PtHfSi2 (Pmc21, no. 26)
functional: MACE-MPA-0 (machine-learned potential)
remark: doubtful: it relaxed to a cell whose proportions differ from the given one's by over 8%
frequency of the lowest Γ-point optical mode (negative values denote imaginary frequencies): 53.10 cm^-1

half-Heusler BiNiY(110) surface, 9.0 Å film
functional: HSE06
ionization potential: 3.52 eV

h-ZrRuP (P-62m), (10-10) surface, 11.1 Å film
functional: PBEsol
γ_surf: 2.58 J m-2

Mg4SiGe (R-3m), (11-20) surface, 9.0 Å film
functional: PBEsol
computed energy gap: 0.43 eV